Computed values

Crystal, Case, Functional, Remark, "Forward barrier on the proposed reaction coordinate, measured from the adsorbed reactant [eV]"
the reaction CoH(PF3)2* → CoH(PF3)* + PF3* on Al/Co-terminated CoAl(110), -, r2SCAN+rVV10//rev-vdW-DF2, "the same calculation in rev-vdW-DF2 missed its lab check; the energy of spin polarization is rev-vdW-DF2's; the program warned about an electronic state; may be too high, as its change with spin is borrowed; no saddle, as the path falls straight to the products; the slab's lower magnetic state isn't used; the top lies below the separated reactants or products", -0.11
reaction Cu(hfac)2* → Cu(hfac)* + hfac* on Al-terminated θ-CuAl2(001) precovered with 0.5 hfac per nm², "1.83 nm² cell, hfac: hexafluoroacetylacetonate", r2SCAN+rVV10//rev-vdW-DF2, the same calculation in rev-vdW-DF2 missed its lab check on clean surfaces' barriers; an adsorbed state may be short-lived; it may split as it lands; the surface itself rearranges; no saddle was found on the path, 0.03